Within r2SCAN+rVV10, a surface Ti atom (bonded to 5 N, and to Cl of the adsorbate; level with the adsorbate-free surface's top heavy atom; one of 4 alike) beside intact adsorbed SnCl4 on TiN(100) (clean surface) (coverage 0.86 × 10¹⁴ cm⁻²) is found to have a shortest Ti–N bond length of 2.10 Å, a longest Ti–N bond of 2.13 Å and a Ti–Cl bond length to the adsorbate of 2.51 Å. the reaction Ti(CH3)2Cp2* → Ti(CH2)(CH3)Cp2* + H* on Si-terminated C54-TiSi2(111) precovered with 2.8 (Cp) per nm² (slab cell with a surface area of 1.82 nm²) was studied in harmonic transition-state theory on RPBE//rev-vdW-DF2 (remark: the layer rearranges into a higher form than its reference, and a lower one may exist; may be too fast, as any rise to the separated fragments isn't counted; the reactant is unbound in this method, so this means little), where its lg(k_fwd/s⁻¹) at 200 °C equals -5.1, its lg(k_fwd/s⁻¹) at 300 °C equals -2.3 and its lg(k_fwd/s⁻¹) at 400 °C equals -0.2. Within r2SCAN+rVV10 with HSE06 band edges, Ag at an interstitial site in ordered GeSe0.75S0.25 (P-1) (atomically ordered alloy) (remark: a lower state may be missing) is found to have a maximum stable charge state of 1 e and a lowest stable defect charge state of -1 e. Within PBEsol on r2SCAN+rVV10 geometries, a polar o-phase (Pca21) Hf0.5Zr0.5O2 (100) film with 6 layers of metal ions and vacuum on both sides (P ∥ c, alternating Hf/Zr planes, ε_biaxial = +3%, clean) (remark: not checked against measurements; it may have no barrier to the lower form; only metastable) is found to have a vacuum level offset ΔE_vac (positive polar face minus negative polar face) of -0.43 eV. Within DLPNO-CCSD(T)/CBS//B3LYP-D4 plus ωB97M-V/SMD solvation, the aqueous reaction Br2 + Ge(OH)2(GeH3)2 → GeH3Br + GeBr(OH)2(GeH3) (undissociated molecules at 1 mol/L in pure water, no explicit solvent) (remark: checked against only a few measurements) is found to have a Gibbs free energy change for the reaction at 25 °C of -246.2 kJ mol⁻¹. A substitutional Ni impurity at the Hf site in 1T-HfS2 (P-3m1) (chemical potentials referenced to the elemental phases) was studied in r2SCAN+rVV10 with HSE06 band edges (remark: not checked against measurements), where its formation energy with the Fermi level at midgap equals 5.54 eV and its favored charge state for the Fermi level at the gap center equals -1 e. A Ga atom (bonded to 4 O; 2.99 Å from the defect) at an O vacancy (charge +2; the missing O was bonded to 3 Ga; nearest metals Ga at 2.1 Å, Ga at 2.4 Å, Ga at 3.0 Å, Ga at 3.1 Å and Ga at 3.6 Å) in amorphous InGaO_x (In/Ga = 1/5) was studied in HSE06 on r2SCAN geometries (remark: such values missed their lab check; a learned potential made the glass; includes a lasting rearrangement of the glass), where its C_Q (e²qQ/h) of ⁷¹Ga equals -35.7 MHz. Within r2SCAN+rVV10, a substitutional Er impurity at the As site in As2Se3 (C2/m) (at the 4i position with 6 Se nearest neighbours at 2.68 Å on average) (remark: this charge state isn't settled) is found to have a QTAIM charge of the Er atom with the defect in the -2 charge state of 1.80 e. Within transition-state theory with Eckart tunneling on ωB97M-V//ωB97X-D3(BJ), the gas-phase reaction ReCl5 + H2O2 → Re(OOH)Cl4 + HCl (remark: this method missed its lab check on rates; strong spin-orbit coupling is left out) is found to have a log₁₀ reaction probability per collision (100 °C, high-pressure limit) of -7.1, a log₁₀ reaction probability per collision (200 °C, high-pressure limit) of -6.7, a log₁₀ reaction probability per collision (300 °C, high-pressure limit) of -6.3 and a log₁₀ reaction probability per collision (400 °C, high-pressure limit) of -6.1. An O atom (bonded to 1 In and 3 Zn; to 1 In and 2 Zn without the defect; 3.79 Å from the defect) at an O vacancy (charge +2; the missing O was bonded to 2 In and 2 Zn; nearest metals Zn at 2.3 Å, Zn at 2.4 Å, In at 2.4 Å, In at 2.7 Å and Zn at 2.9 Å) in amorphous InZnO_x (In/Zn = 1/5) was studied in r2SCAN meta-GGA (remark: such values missed their lab check; a learned potential made the glass), where its ¹⁷O QCC (C_Q) equals 4.46 MHz and its ηQ equals 0.55. Cl on O's site next to Ta on Zr's site in monoclinic ZrO2 (P21/c) (charge 0, spin 1, on the O site with 3 Zr at a mean 2.09 Å, about C1 symmetry, nucleus: Ta with 6 O at 2.10 to 2.22 Å and 1 Cl at 2.36 Å, part of the defect and with the most spin) was studied in PBEsol on HSE06 geometries (remark: transition-metal guests' couplings missed their lab check; the orbital term is left out, and may be large; the isotropic part lacks core polarization), where its A_dip(¹⁸¹Ta) (A∥ = A_iso + 2A_dip) equals 16.5 MHz. A surface Si atom (bonded to O and Ge, and to 2 F of the adsorbate; 0.4 Å below the adsorbate-free surface's top heavy atom) beside reacted F2 (split into 2 × F (on Si)) on Si0.5Ge0.5(100) surface with OH bound to the Si atom and H to the Ge atom of each dimer, on alternating sides of the row (coverage 0.82 × 10¹⁴ cm⁻²) was studied in r2SCAN ΔSCF on r2SCAN+rVV10 geometries (remark: one random arrangement of the alloy; other products may be lower), where its Si 2p3/2 binding energy (referenced to the vacuum level of the adsorbate-free surface, calibrated to one measured line) equals 106.58 eV, its Si 2p3/2 core-level shift with respect to the substrate line equals 2.95 eV, its initial-state Si 2p3/2 chemical shift referenced to the substrate signal equals 1.40 eV and its final-state term of ΔEB(Si 2p3/2) relative to the substrate peak equals 1.55 eV. Within HSE06 hybrid DFT, a substitutional Cd impurity at the Ge site in rutile GeO2 (P42/mnm) (charge -1, spin 1/2, about D2h symmetry, nucleus: Cd with 6 O at 2.07 to 2.11 Å, part of the defect and with the most spin) is found to have a Voronoi spin population of the atom of 0.193 electrons, a site-projected net spin of s character (PAW sphere) of -0.019 electrons, a net p-electron spin within the atom's projector augmented-wave sphere of -0.021 electrons and a d-orbital spin population in the atom's PAW sphere of 0.220 electrons. Within DFT (PBEsol), a rutile TiO2 supercell of 8 formula units with 1 Ti replaced by Zn and another 1 Zn added interstitially (most favorable arrangement found, P1 symmetry, no external stress) (remark: not checked against measurements; functionals give different forms of the rutile cell) is found to have a wavenumber of the lowest-lying optic mode at the Brillouin-zone centre (25-atom cell, no LO–TO splitting) of 48 cm^-1 and a highest Γ-point optical phonon frequency (25-atom cell, without LO-TO splitting) of 822 cm^-1. Within ωB97M-V//ωB97X-D3(BJ), the gas-phase dissociation YCl2(NMe2)⁻ → YCl2 + NMe2⁻ (remark: not checked against measurements) is found to have an E_diss at 0 K of 4.27 eV. Within r2SCAN meta-GGA, a defect pair of a substitutional F impurity at the N site and a substitutional S impurity at the N site in wurtzite GaN (P63mc) (total magnetic moment 1 μB for q = +2 and 0 μB for q = +1) (remark: one charge is never the lowest (negative U); the pair isn't bound at some charges; such values missed their lab check) is found to have an energy released on relaxing charge state +2 from the equilibrium geometry of charge state +1 to its own of 0.93 eV, a SHR in charge state +2, from the geometry of charge state +1 of 39, a 1D effective phonon energy ħΩ, charge +2, +2/+1 CCD of 21 meV, an energy released on relaxing charge state +1 from the equilibrium geometry of charge state +2 to its own of 1.00 eV, a SHR in charge state +1, from the geometry of charge state +2 of 31 and a 1D effective phonon energy ħΩ, charge +1, +2/+1 CCD of 29 meV. the gas-phase dissociative ionization e⁻ + ScCp2(SiH3) → ScCp(SiH3) + Cp⁺ + 2 e⁻ was studied in ωB97M-V//ωB97X-D3(BJ) (remark: not checked against measurements), where its thermochemical threshold at 0 K equals 12.70 eV. Within optB86b-vdW on r2SCAN geometries, Au diffusion by exchange with a vacancy in ScAl (Pm-3m) (replacing scandium, with a scandium-site vacancy as its partner) (remark: not checked against measurements) is found to have an Eb(solute–vacancy), with Eb > 0 for attraction of 0.12 eV. Within r2SCAN-D4//ωB97X-D3(BJ), the gas-phase addition Mo((CH3)3CN)2Cl2 + SiH4 → Mo((CH3)3CNH)((CH3)3CN)(SiH3)Cl2 (remark: not checked against measurements) is found to have a 298 K reaction enthalpy of 1.4 kJ mol⁻¹. Within r2SCAN ΔSCF on r2SCAN+rVV10 geometries, a surface Ta atom (bonded to 10 Ta, and to Cl of the adsorbate; 0.1 Å above the adsorbate-free surface's top heavy atom; one of 6 alike) beside the adsorbed product of the step TiCl3* → TiCl2* + Cl* (earlier: TiCl4 dissociates at its bond to Cl) on clean Ta(110) (coverage 0.81 × 10¹⁴ cm⁻²) (remark: its lab check passed, but had no case like this; may be in another magnetic state; the product may have lower forms) is found to have a Ta 4f7/2 binding energy (referenced to the Fermi level, calibrated to one measured line) of 22.10 eV, a Ta 4f7/2 core-level shift with respect to the substrate line of 0.53 eV, an initial-state Ta 4f7/2 chemical shift referenced to the substrate signal of 0.61 eV and a final-state term of ΔEB(Ta 4f7/2) relative to the substrate peak of -0.08 eV. Within HSE06 on r2SCAN geometries, an O atom (bonded to 1 Ga and 3 Zn; 2.92 Å from the defect) at interstitial H (charge -1; as H on metal; nearest metals Zn at 1.7 Å, Zn at 1.9 Å, In at 2.3 Å, Ga at 2.4 Å and Zn at 3.1 Å) in amorphous In-Ga-Zn oxide (In:Ga:Zn = 5:1:3) (remark: such values missed their lab check; a learned potential made the glass; usually not the lowest form at this charge; the sign means little, as η is near 1) is found to have a ¹⁷O QCC (C_Q) of 1.62 MHz. Within harmonic transition-state theory on RPBE//rev-vdW-DF2, the reaction Mo(PhMe)2* → Mo(PhMe)* + PhMe* on Mo(110) precovered with 9.1 NH per nm² (slab cell with a surface area of 1.75 nm²) (remark: the layer has a lower arrangement that the search missed; the path may rise further; only an estimate, as no saddle converged; may be too fast, as any rise to the separated fragments isn't counted; the reactant is unbound in this method, so this means little) is found to have a lg(k_fwd/s⁻¹) at 200 °C of 6.6, a lg(k_fwd/s⁻¹) at 300 °C of 7.6 and a lg(k_fwd/s⁻¹) at 400 °C of 8.3. adsorbed cyclo-CCCHCHCHCH on the (100) surface of rhodium was studied in rev-vdW-DF2, where its sum of net atomic Bader charges over the adsorbate equals -0.36 e, its change in work function due to adsorption of one adsorbate per 1.16 nm² equals -0.56 eV and its ω_max of the adsorbate (harmonic) equals 3093 cm^-1. V_O in amorphous In-Hf-O (In:Hf = 5:1 at. ratio) (average of 5 sites, O surrounded by 3 In + 1 Hf, Fermi level set to the CBM, referenced to ½O2) was studied in HSE06 hybrid DFT (remark: a learned potential made the glass; not checked against measurements; some of its traps are shallow in r2SCAN, and may ionise in a larger cell), where its formation energy of the defect in the 0 charge state equals 3.84 eV. Within r2SCAN meta-GGA, the recoil ejection of HfCl2 from the surface of amorphous HfO2 with 6.7 OH per nm², then modified (added HCl: 5.0 per nm²) (outward-normal kick to the whole HfCl2 group, 4 Hf-O and 1 Hf-Cl bonds to the surface, Hf 1.85 Å below the highest atom, 1.19 nm² cell, 0 K) (remark: a learned potential made the glass) is found to have an average QTAIM charge of the O atoms directly bonded to it before the impulse of -1.30 e. A neutral N atom on Si's site in Br-passivated Si(001)-(2×1) (in-plane supercell area 2.36 nm²) was studied in RPBE//r2SCAN+rVV10 (remark: r2SCAN+rVV10 missed its lab check), where its ΔE_seg(9→1), site Br lost to the gas phase as ½ Br2, negative = favourable equals -0.88 eV. Within ωB97X-D3(BJ), the product complex of the gas-phase ligand exchange Rh(Me-amd)(CO)2 + GeH4 → RhH(CO)2 + GeH3N(C(CH3)(NCH3))(CH3) (singlet; Me-amd: N,N'-dimethylacetamidinate) is found to have a relative entropy at 298 K and 1 bar (vs. separated reactants) of -149.3 J/(mol K), a Rh–Ge bond length (additional bond between the reactants) of 3.02 Å, a MBO(Rh–Ge) for the additional bond between reactants 1 and 2 of 0.16 and a sum of Hirshfeld atomic charges Σq over the fragment from reactant 1 of 0.00 e. Within RPBE//r2SCAN+rVV10, the etch step (*Si)2(*SiCl)SnCl → the surface without it + SnCl2(g) (SnCl2 leaving, with its neighbour's Cl; Sn in place of the reacting Si atom) on Si(100)-(2×1):Cl with one Cl per dimer atom (A_cell = 1.18 nm²) (remark: r2SCAN+rVV10 missed its lab check on barriers; a structure isn't fully relaxed; for the first to leave a perfect terrace; the saddle may be that of another motion) is found to have an activation energy barrier of 3.34 eV and a backward barrier from a reaction intermediate of 0.25 eV. Within CCSD(T)//ωB97X-D3(BJ), F atom elimination from ReO2F3 upon gas-phase electron capture to leave the ReO2F2⁻ anion (remark: not checked against measurements; some of this molecule's thresholds have a large triples correction) is found to have a thermochemical threshold at 0 K of 1.38 eV. Within r2SCAN meta-GGA, interstitial Cl (Cl_i) diffusion in IrO2 (P42/mnm) (kick-out ground state Cl_O, highest-energy saddle point along [001], nearest neighbours of Cl: 6 O, 6 Ir) (remark: rough, from a coarse k-mesh) is found to have a defect relaxation volume of 8.1 Å3. Within RPBE//rev-vdW-DF2, the reaction Ta((CH3)3CN)(HN(CH3)2)N* → Ta((CH3)3CN)N* + HN(CH3)2* on N-terminated ε-TaN(10-11) (remark: the barrier may be far too high, as the path may not begin at the reactant's lowest pose; the saddle is mainly another motion than the bond's breaking) is found to have a forward barrier Ea,fwd, referenced to the adsorbed reactant of 1.24 eV. Within r2SCAN ΔSCF, a defect pair of an O vacancy defect and H at an interstitial site in wurtzite BeO (P63mc) (charge -1, atom: Be with 4 O at 1.60 to 1.65 Å, 3.1 Å from the defect) (remark: such values missed their lab check, which had only other elements; functionals differ on Be's initial-state shifts) is found to have an initial-state component of the beryllium 1s XPS chemical shift, referenced to the defect-free host of -0.73 eV and a final-state relaxation contribution to the Be 1s BE shift from the perfect-lattice value of -0.03 eV.